Computed values

CaIn2Ir4Sn4 (I-42m, no. 121), (001) surface plane, t_film = 9.6 Å by optB88-vdW -> electron work function 4.66 eV
YScO2 (R-3m, no. 166), (10-10) surface plane, t_film = 10.2 Å by HSE12s -> electron work function 2.75 eV
ZrNb2Te6 (C2/m, no. 12), two-dimensional crystal, 1 ML by r2SCAN+D3(BJ) -> electron work function 4.81 eV
RuS, sheet by vdW-DF3-opt2 -> electron work function 4.89 eV
Ti5Au2Al (I4/mmm, no. 139), (100) surface plane, t_film = 6.0 Å by DFT-PBEsol -> electron work function 4.12 eV
Hf3RuZn2, (110)-oriented film, roughly 9 angstroms thick by HLE17 -> electron work function 4.59 eV
Ca3Mg2In2 (Immm, no. 71), (100) surface plane, t_film = 9.3 Å by DFT-PBEsol -> electron work function 2.88 eV
CoCu4, (0001)-oriented film, approx. thickness: 10 Å, orientation: {111} (parent cubic basis), substitution: Fe for outermost Cu by DFT-PBEsol -> electron work function 5.29 eV
Ba2La4Sb3O2 (I4/mmm, no. 139), (101) surface plane, t_film = 14.5 Å by BEEF-vdW -> electron work function 2.71 eV
Ag4Al3 (C2/m, no. 12), (110) surface plane, t_film = 8.3 Å by HSE12s -> electron work function 4.21 eV
Sc2FeSi2 (C2/m, no. 12), (010) surface plane, t_film = 7.9 Å by DFT-PBEsol -> electron work function 4.13 eV
LaRhSn3 (I4mm), (100) surface, 7.1 Å film by DFT (r2SCAN) -> electron work function 4.09 eV
Ti2CSb (R-3m, no. 166), (11-20) surface plane, t_film = 6.4 Å by HISS -> electron work function 3.84 eV
NbAu2Ag (P4/mmm), (110) surface, 8.1 Å film by rMS-RPBEl -> electron work function 4.33 eV
Ba3CaMg (Cmcm, no. 63), (001) surface plane, t_film = 9.3 Å by r2SCAN+SOC -> electron work function 2.49 eV
Sc4PdNi2Zn (R-3m), (10-10) surface, 5.2 Å film by hybrid DFT (HSE06) -> electron work function 3.33 eV